Simulation summary

- BN in F-43m, Be on B's site, charge -1: r2SCAN (remark: such values missed their lab check, which had only other elements) initial-state B 1s binding-energy shift from the perfect crystal (mean over 11 atoms 2.5 Å from the defect's centre) -0.79 eV